DFT results

initially bare wurtzite ZnO(10-10) with 1.5 O per 100 Å² each replaced by 2 F, A = 1.34 nm² per surface cell by r²SCAN+rVV10 (remark: from a provisional projection) → ⟨ICOHP⟩ of F–Zn bonds, added F bound to 3 Zn -1.19 eV, ICOBI_avg (F–Zn) for added F with 3 F–Zn bonds 0.12